Calculated properties

* gaseous SiBr2I, name: dibromoiodosilyl radical: binary-encounter-Bethe (BEB) theory on G0W0 levels//ωB97X-D3(BJ) (remark: not checked against measurements) ⟨σ_ion v⟩ for Maxwellian electrons at kT_e = 2 eV 7.3e-16 m³/s, ⟨σ_ion v⟩ for Maxwellian electrons at kT_e = 3 eV 5.5e-15 m³/s, ⟨σ_ion v⟩ for Maxwellian electrons at kT_e = 5 eV 3.3e-14 m³/s, ⟨σ_ion v⟩ for Maxwellian electrons at kT_e = 10 eV 1.5e-13 m³/s
* non-crystalline In–Ga–Zn oxide with [In]:[Ga]:[Zn] = 3:2:1, O atom (bonded to 3 In and 1 Zn; 2.89 Å from the defect) at an O vacancy (charge 0; the missing O was bonded to 2 In, 1 Ga and 1 Zn; nearest metals Zn at 1.5 Å, Ga at 1.7 Å, In at 2.2 Å, In at 2.7 Å and In at 3.2 Å): LAK on r2SCAN geometries (remark: such values missed their lab check; a learned potential made the glass) C_Q(¹⁷O) -1.66 MHz
* grain-boundary diffusion of Ti in the fcc Ir Σ5 (001) twist boundary: r2SCAN (remark: this method missed its lab check) relative energy of substitutional Ti, referenced to the most stable Ti state there 0.00 eV, excess energy of the Ti_Ir–V_Ir defect complex over the most favorable Ti state there 1.21 eV, energy difference between the Ti interstitial or interstitialcy and the most stable state of Ti there 2.60 eV
* hydroxylated monoclinic HfO2(001), with 7.6 bridging OH per nm², band of the Hf-O stretch of O bonded to Hf and Mo (mixed with the antisymmetric Hf-O stretch of OH bonded to two Hf; one mode per cell) at the reacting site after the step O-H* + MoO2Cl2 → O-MoO2Cl* + HCl, 1.1 nm² cell: r2SCAN+rVV10 (remark: such values missed their lab check in r2SCAN+rVV10; the product may have lower forms; less sure, as it couples to atoms that were held) harmonic frequency ω 420 1/cm, harmonic band position after H → D exchange 412 1/cm
* rock-salt MgO, defect pair of a substitutional Sc impurity at the Mg site and a substitutional F impurity at the O site, charge 0, spin 1, about Cs symmetry, nucleus: O with 5 Mg at 2.02 to 2.14 Å and 1 Sc at 2.19 Å, 2.19 Å from the atom with the most spin, mean of 2 alike: DD-PBE0 on HSE06 geometries (remark: the ground state is unsure) Fermi contact hyperfine coupling a_iso of ¹⁷O -24.2 MHz, anisotropic ¹⁷O hyperfine coupling constant b (A∥ = a + 2b) -3.16 MHz, quadrupolar coupling constant χ of oxygen-17 -0.93 MHz, local spin population from Voronoi analysis 0.061 electrons
* gas-phase ligand exchange MoO2(acac)2 + SiH2Cl2 → MoO2(acac)Cl + SiH2ClOC(CH3)(CHC(CH3)(O)), acac: acetylacetonate: transition-state theory with Eckart tunneling on PW6B95-D3(BJ)//ωB97X-D3(BJ) (remark: not checked against measurements; part of the path wasn't followed, so the barrier may be higher) log10 rate constant (cm3 molecule-1 s-1, 100 °C, high-P limit) -27.2, log10 rate constant (cm3 molecule-1 s-1, 200 °C, high-P limit) -24.8, log10 rate constant (cm3 molecule-1 s-1, 300 °C, high-P limit) -23.2, log10 rate constant (cm3 molecule-1 s-1, 400 °C, high-P limit) -22.1
* Ge(OH)F2-OSiH3 + H3O⁺ acid hydrolysis reaction (aqueous, Ge-O cleavage, SiGe oxide cluster model), extra explicit waters: 3, etchant: 1 M, mechanism: associative: PBE0-D3(BJ)/SMD//B3LYP-D4 (remark: this method missed its lab check; the change with temperature is unreliable; probably too high, as the hydronium must stay beside the bond) log10 of the Eyring rate constant per bond (s⁻¹) at 80 °C and 1 M etchant 3.9, log10 of the Eyring rate constant per bond (s⁻¹) at 160 °C and 1 M etchant 3.6
* gas-phase ligand exchange Pt(CH3)2(1,5-cyclooctadiene) + TiCl4 → Pt(CH3)(1,5-cyclooctadiene)Cl + Ti(CH3)Cl3, cod: 1,5-cyclooctadiene: ωB97X-D3(BJ) ΔS‡(298 K, 1 bar) relative to separated reactants on the singlet surface -200.1 J/(mol K), change in zero-point energy on going from the free reactants to the singlet transition state 5.8 kJ/mol
* wurtzite GaN, defect pair of a substitutional Mn impurity at the Ga site and a substitutional Ge impurity at the Ga site, net magnetization 4 μB (q = +1), 5 μB (q = 0): r2SCAN generalized coordinate change ΔQ, charge states +1/0 1.25 amu^½ Å, largest atom displacement on changing charge state, +1/0 0.15 angstrom
* a-InGaO (In:Ga = 1:5), Ga atom (bonded to 4 O; 3.63 Å from the defect) at interstitial H (charge -1; as a hydroxyl; nearest metals Ga at 2.2 Å, Ga at 2.3 Å, In at 2.7 Å, Ga at 3.3 Å and Ga at 3.6 Å): r2SCAN (remark: such values missed their lab check; a learned potential made the glass; the structure isn't a minimum in HSE06; it may ionize in a larger cell; metals trap two of the electrons, and in HSE06 such forms are almost never as stable as charge +1) C_Q (e²qQ/h) of ⁷¹Ga -15.8 MHz, quadrupolar asymmetry 0.46
* MoI4/N2H4 thermal ALD of Mo2N on Mo/N-terminated β-Mo2N(001), doses: 10 Pa for 2 s then 100 Pa for 10 s, with 5 s purges: a mean-field microkinetic model on r2SCAN+rVV10//rev-vdW-DF2 (worse than guessing on published processes) (remark: this model missed its lab check; the model lacks some of a nitride's states, so a lack of growth may be false; growth from the precursor alone may be false; saturation is unsure, as dense layers rebuild the surface; self-limited growth, off the film's composition) net number of Mo atoms deposited per unit area per cycle at 300 °C 0.22 atoms/nm², net number of N atoms deposited per unit area per cycle at 300 °C 0.22 atoms/nm², net number of Mo atoms deposited per unit area per cycle at 400 °C 5.8 atoms/nm², net number of N atoms deposited per unit area per cycle at 400 °C 5.8 atoms/nm²
* a-GaZnO (Ga:Zn = 1:2), 48 Zn atoms, sample 6, generated by quenching, no defect introduced: HSE06 on r2SCAN geometries (remark: such values missed their lab check; a learned potential made the glass) all-site mean magnitude of C_Q (eQV_zz/h) for ⁶⁷Zn 22.5 MHz, mean absolute ⁶⁷Zn quadrupolar coupling constant C_Q over the 42 sites coordinated by 4 O atoms 21.8 MHz, mean absolute ⁶⁷Zn quadrupolar coupling constant C_Q over the 4 sites coordinated by 5 O atoms 18.2 MHz
* c-In2O3, Na interstitial defect, q = +1, without phonon-carrier scattering: PBEsol (partly with r2SCAN force constants) + T-matrix and Boltzmann transport (remark: the same calculation in r2SCAN missed its lab check on dopants that give free carriers; the defect's scattering is probably a little low) critical defect concentration for a 10% drop in κL at 300 K 1.2e+20 cm^-3
* Ru (space group P6_3/mmc, No. 194), N-P pair (interstitial N and P on Ru's site), supercell size: 96 sites: r2SCAN (remark: not checked against measurements; the interaction reaches far, so further shells and periodic images may matter) binding energy of the lowest-energy configuration found (positive = attractive) 1.155 eV
* amorphous In-Zn oxide (In:Zn = 2:1), O atom (of a hydroxyl; neighbours In at 2.07 Å (which has 5 O), In at 2.15 Å (6 O); H at 0.989 Å; 0.99 Å from the defect) at interstitial H (charge +1; as a hydroxyl; nearest metals Zn at 2.4 Å, In at 2.6 Å, In at 2.7 Å, In at 2.7 Å and Zn at 3.0 Å): HSE06 ΔSCF on r2SCAN geometries (remark: a learned potential made the glass; includes a lasting rearrangement of the glass; without the cell's charged background, about 0.2 eV higher per unit of positive charge) oxygen 1s core-level binding energy minus its mean value in the film without defects 1.34 eV
* a-GaZnO (Ga:Zn = 1:1), O atom (bonded to 2 Ga and 2 Zn at 1.89 to 2.07 Å), sample 3, generated by quenching, no defect introduced: HSE06 on r2SCAN geometries (remark: such values missed their lab check; a learned potential made the glass) C_Q(¹⁷O) 2.16 MHz
* gaseous WO(OMe)2, name: dimethoxooxotungsten: binary-encounter-Bethe (BEB) theory on G0W0 levels//ωB97X-D3(BJ) (remark: not checked against measurements) ⟨σ_ion v⟩ for Maxwellian electrons at kT_e = 2 eV 9.3e-16 m³/s, ⟨σ_ion v⟩ for Maxwellian electrons at kT_e = 3 eV 5.1e-15 m³/s, ⟨σ_ion v⟩ for Maxwellian electrons at kT_e = 5 eV 2.6e-14 m³/s, ⟨σ_ion v⟩ for Maxwellian electrons at kT_e = 10 eV 1.2e-13 m³/s
* volume diffusion of O in BCC W: RPBE (remark: the same calculation in r2SCAN missed its lab check) activation energy for interstitial O migration 0.21 eV
* InAlP2 (space group P-4m2), Rh on In's site, in the growth that favours it most, with chemical potentials relative to the elements of -1.3 eV for Rh and -0.3 eV for In: r2SCAN with HSE06 band edges (remark: not checked against measurements) defect formation energy ΔHD,q (q = +2, EF = EV) 1.82 eV, defect formation energy ΔHD,q (q = +1, EF = EV) 1.99 eV, defect formation energy ΔHD,q (q = 0, EF = EV) 2.68 eV, defect formation energy ΔHD,q (q = -1, EF = EV) 3.95 eV, defect formation energy ΔHD,q (q = -2, EF = EV) 5.83 eV, defect formation energy with EF halfway between the VBM and CBM 2.68 eV
* amorphous InGaZnO4 with a surface OH density of 6.9 nm⁻², reaction O-H* + ZrCp(NMe2)3 → O-Zr(C5H5)(NMe2)2* + HNMe2 (first ligand exchange), simulation cell of area 1.16 nm²: HSE06-D3(BJ)//r2SCAN+rVV10 (remark: one patch of a glass that a learned potential made) slab LUMO energy relative to vacuum after the reaction step (any gaseous product removed) -3.01 eV
* MoO2/Mo(321), A = 1.11 nm²: rev-vdW-DF2 (remark: lies above a mixture of thinner and denser layers in rev-vdW-DF2) WF at 6.3 per nm² 5.26 eV, Δq_Bader per adsorbate (mean, negative for electron gain) at 6.3 nm⁻² -1.11 e
* α-quartz SiO2 (space group P3_221, No. 154), substitutional Au impurity at the Si site, ground-state structure at each charge state q: DD-r2SCAN (remark: depends on the cell's size; not checked against measurements) pressure coefficient of the energy separation from the VBM up to the (0/-1) level 86 meV/GPa, rate of change with pressure of EC − ET for the (0/-1) level 43 meV/GPa
* InGaZnO4:I (R3m) at a doping concentration of 7.7×10²⁰ cm⁻³ (1.56% of O replaced), Ga and Zn on distinct layers, neutral supercell dopants, site coordinated by 1 Ga + 3 Zn, host r2SCAN lattice constants, SOC neglected: r2SCAN (remark: the same calculation in HSE06 missed its lab check) calculated shift in band-gap energy when the undoped host is given as many electrons, balanced by a uniform positive background charge -0.001 eV, shift of the absorption edge to higher energy in the dopant-free host with the same number of extra electrons in jellium 1.007 eV, optical effective mass for the same electron doping modelled by a uniform neutralising background instead of dopants 0.390 mₑ, bare free-carrier plasmon energy of the impurity-free host with the same number of added electrons in jellium 1.65 eV
* a-InGaO (In:Ga = 3:1), O atom (bonded to 4 In; 3.38 Å from the defect) at interstitial H (charge +1; as a hydroxyl; nearest metals In at 2.4 Å, In at 2.4 Å, In at 2.8 Å, In at 2.9 Å and In at 2.9 Å): r2SCAN (remark: not checked against measurements; a learned potential made the glass; without the cell's charged background, about 0.2 eV higher per unit of positive charge; with the core hole its sign may differ) initial-state chemical shift of the O 1s binding energy from its mean in the defect-free film -0.09 eV, O 1s binding energy shift without final-state effects, relative to the same atom in the absence of the defect 0.17 eV